First-principles data

amorphous In-Ga-Zn oxide (In:Ga:Zn = 2:3:1), O atom (of a hydroxyl; neighbours Ga at 1.89 Å (which has 4 O), Ga at 2.11 Å (5 O); H at 0.971 Å; 0.97 Å from the defect) at interstitial H (charge +1; as a hydroxyl; nearest metals Ga at 2.4 Å, Ga at 2.5 Å, Ga at 3.2 Å, Ga at 3.2 Å and In at 3.5 Å) / HSE06 ΔSCF on r2SCAN geometries (remark: a learned potential made the glass; includes a lasting rearrangement of the glass; without the cell's charged background, about 0.2 eV higher per unit of positive charge) / E_B(O 1s) − ⟨E_B(O 1s, defect-free film)⟩ 1.82 eV